compound; space group; method; result
ScZr2AgN; P4/mmm; r2SCAN; "dip position in the reflection spectrum 610 nm; reflectivity at the bottom of the spectral dip 45 %"
K3ReH6; Fm-3m; r2SCAN; "n(K 3p) per atom summed over filled states 6.0; centre of gravity of the occupied K 3p states with respect to the top of the valence band -14.93 eV; n(Re 5d) per atom summed over filled states 5.9; centre of gravity of the occupied Re 5d states with respect to the top of the valence band -2.43 eV; n(H 1s) per atom summed over filled states 1.4; centre of gravity of the occupied H 1s states with respect to the top of the valence band -3.78 eV"
VAg2Au8; P-1; r2SCAN; modulus of the V atomic spin moment with SO coupling 2.41 μ_B
ZnTiV(PO4)3; Cc; r2SCAN+U; "n(Zn 3d) per atom summed over filled states 10; centre of gravity of the occupied Zn 3d states with respect to the top of the valence band -6.37 eV; n(Ti 3d) per atom summed over filled states 1.9; centre of gravity of the occupied Ti 3d states with respect to the top of the valence band -5.91 eV; n(V 3d) per atom summed over filled states 3.1; centre of gravity of the occupied V 3d states with respect to the top of the valence band -2.52 eV"
NiPd3Zn; C2/c; r2SCAN; local magnetic moment on Ni 0.98 μ_B
Mn4ZnSnC2; P-6m2; r2SCAN; "electric field gradient Vzz at C 0.47 ×10²¹ V/m²; EFG asymmetry parameter η at the C site 0.00"
Sr2UPuO6; P2_1/c; r2SCAN+U; E_form -3.48 eV/atom
Rb2KYbF6; P2_1/c; r2SCAN; "modulus of the Yb atomic spin moment with SO coupling 0.89 μ_B; total spin mag. moment incl. SO coupling 0.92 μB per formula unit"
AgCu6VMo5O24; P1; r2SCAN shifted to the HSE06 gap; "principal refractive index at 589 nm (axis inclined 47° to c) 2.18; refractive index at 589 nm in a direction 42° from the a axis 2.30; index of refraction at 589 nm along a principal axis tilted 28° from b 2.35"
Ta3V2W4; P-3m1; r2SCAN; "average Ta Bader charge 0.42 e; average V Bader charge 0.82 e; average W Bader charge -0.72 e"
double perovskite Sr2GaTaO6; Fm-3m; r2SCAN with spin–orbit coupling; linear spin-splitting coefficient of the conduction band 0.00 eV Å
ordered Hf0.5Ti0.5Pt3; P4/mmm; r2SCAN; E_form -1.03 eV/atom